DFT results

r2SCAN gives Ga on Si's site in diamond cubic Si (Fd-3m) (charge -1) (remark: such values missed their lab check; one k-point can split like atoms by about 0.3 eV; the frozen core may make Si's shifts 10 to 20% too large) an initial-state Si 2p BE shift vs. the perfect crystal (avg. of 4 atoms, 2.4 Å from defect center) of -0.69 eV and an initial-state Si 2p BE shift vs. the perfect crystal (avg. of 12 atoms, 3.9 Å from defect center) of -0.33 eV.
r2SCAN predicts that B on Si's site in α-quartz SiO2 (P3221) (charge -1) (remark: such values missed their lab check; the frozen core may make Si's shifts 10 to 20% too large) has an initial-state Si 2p BE shift vs. the perfect crystal (avg. of 4 atoms, 2.9 Å from defect center) of -1.17 eV.
r2SCAN gives hafnium replacing silicon (Hf<sub>Si</sub>) in beta-Si<sub>3</sub>N<sub>4</sub> (charge state 0) (remark: such values missed their lab check) an initial-state Si 2p BE shift vs. the perfect crystal (avg. of 2 atoms, 3.1 Å from defect center) of -0.08 eV, an initial-state Si 2p BE shift vs. pristine bulk (one atom at 3.2 Å from the defect center, lower-valued of 2 distinct environments there) of -0.21 eV, an initial-state Si 2p core-level binding energy shift relative to the pristine crystal, averaged over 2 atoms at 3.2 Å from the defect center (higher value of 2 inequivalent site types at that distance) of -0.08 eV, an initial-state shift in N 1s core-electron binding energy (ΔCEBE) from its perfect-crystal value, for a single atom 3.2 Å from the defect center of 0.27 eV, an initial-state shift in N 1s core-electron binding energy (ΔCEBE) from its perfect-crystal value, for a single atom 3.4 Å from the defect center of 0.16 eV and an initial-state shift in N 1s core-electron binding energy (ΔCEBE) from its perfect-crystal value, for a single atom 4.6 Å from the defect center of -0.19 eV.
r2SCAN predicts that a defect pair of boron replacing carbon and an oxygen interstitial (B<sub>C</sub>–O<sub>i</sub>) in 4H-SiC (4H, q = +1, C site (4 × Si at 1.89 Å)) (remark: such values missed their lab check; the frozen core may make Si's shifts 10 to 20% too large) has an initial-state shift in Si 2p core-electron binding energy (ΔCEBE) from its perfect-crystal value, for a single atom 2.0 Å from the defect center of 1.24 eV, an initial-state shift in Si 2p core-electron binding energy (ΔCEBE) from its perfect-crystal value, for a single atom 2.1 Å from the defect center of 1.28 eV, an initial-state Si 2p BE shift vs. the perfect crystal (avg. of 2 atoms, 2.3 Å from defect center) of -0.34 eV, an initial-state shift in Si 2p core-electron binding energy (ΔCEBE) from its perfect-crystal value, for a single atom 3.3 Å from the defect center of 0.55 eV, an initial-state shift in Si 2p core-electron binding energy (ΔCEBE) from its perfect-crystal value, for a single atom 3.5 Å from the defect center of 0.41 eV and an initial-state shift in Si 2p core-electron binding energy (ΔCEBE) from its perfect-crystal value, for a single atom 4.7 Å from the defect center of 0.57 eV.
r2SCAN predicts that a defect pair of an oxygen interstitial and an oxygen interstitial (O<sub>i</sub>–O<sub>i</sub>) in zinc-blende Si<sub>0.5</sub>Ge<sub>0.5</sub> (ordered alloy phase, net charge 0) (remark: such values missed their lab check; one k-point can split like atoms by about 0.3 eV; the frozen core may make Si's shifts 10 to 20% too large) has an initial-state shift in Si 2p core-electron binding energy (ΔCEBE) from its perfect-crystal value, for a single atom 1.0 Å from the defect center of -0.04 eV, an initial-state shift in Si 2p core-electron binding energy (ΔCEBE) from its perfect-crystal value, for a single atom 3.3 Å from the defect center of -0.02 eV, an initial-state shift in Si 2p core-electron binding energy (ΔCEBE) from its perfect-crystal value, for a single atom 3.4 Å from the defect center of -0.01 eV, an initial-state shift in Si 2p core-electron binding energy (ΔCEBE) from its perfect-crystal value, for a single atom 3.7 Å from the defect center of -0.17 eV, an initial-state shift in Si 2p core-electron binding energy (ΔCEBE) from its perfect-crystal value, for a single atom 4.0 Å from the defect center of -0.01 eV and a silicon 2p initial-state chemical shift in binding energy, referenced to the perfect lattice and averaged over the 2 atoms in the lower-valued of 2 distinct sets lying 4.1 Å from the centre of the defect of -0.08 eV.